DFT results

HSE06 on r2SCAN geometries run on amorphous InGaZnO4 generated with a cooling rate of 3 K/ps, O atom (bonded to 2 In and 1 Zn; 3.49 Å from the defect) at an O vacancy holding one H (charge -1; as H on metal; the missing O was bonded to 2 Ga and 2 Zn; nearest metals Zn at 1.3 Å, Zn at 1.6 Å, Ga at 2.3 Å, In at 2.8 Å and Ga at 3.2 Å) (remark: such values missed their lab check; a learned potential made the glass; it may ionize in a larger cell; metals trap two of the electrons, and in HSE06 such forms are almost never as stable as charge +1) finished: quadrupole coupling C_Q of ¹⁷O = 6.60 MHz